When Zn_5/θ-TaN(0001) with 1 ML NH occupying the next N sites (lowest form found, unreacted with the surface) is calculated with r2SCAN+rVV10 (remark: this method missed its lab check; includes a change of depth between the clusters; a larger cell may hold a lower, longer shape; the program warned about an electronic state; the slab's magnetism may be an artefact; an idealized termination), the reaction energy for dissociation into adsorbed fragments of 3 and 2 atoms is 1.55 eV.
When a 5-atom Pd nanocluster on a single-layer 1T-HfS₂ nanosheet (lowest form found, unreacted with the surface) is calculated with r2SCAN+rVV10 (remark: this method missed its lab check; rests on an intact structure that is metastable against reacting with the surface), the reaction energy for dissociation into adsorbed fragments of 3 and 2 atoms is 0.00 eV.